{"compound": "Mg3SSeTe", "space_group": "P3m1", "method": "DFT (PBEsol)", "average volume per atom [Å3/atom]": 27}
{"compound": "Ni₄GeSi₃", "space_group": "P2₁/m, #11", "system": "cell parameters taken from Pt₄GeSi₃", "method": "TPSS", "average DOS within approximately ±0.4 eV of the Fermi level [states/eV per atom]": 0.400}
{"compound": "LaFeS₃", "space_group": "Pm3̄m, #221", "method": "SCAN", "average DOS within approximately ±0.2 eV of the Fermi level [states/eV per atom]": 0.537, "electron spin polarization in an energy window around EF [%]": -58.86, "maximum site-projected spin moment [Bohr magnetons]": 3.087}
{"compound": "Mn2SeTe", "space_group": "P-6m2", "method": "PET-OMat-S (machine-learned potential)", "bulk modulus K [GPa]": 31}